Computed values

According to PBEsol, the (001) face of Ba₂VO₄ (I4/mmm, #139) (film thickness 19.9 Å) has a magnetization M of 0.1 μB/atom.
According to OFR2, Cu substituting for Si in LaPd2Al4Si (P4/nmm) (1 in 4) has a density of states N(E) averaged over approximately E_F ± 0.4 eV of 0.402 states/eV per atom.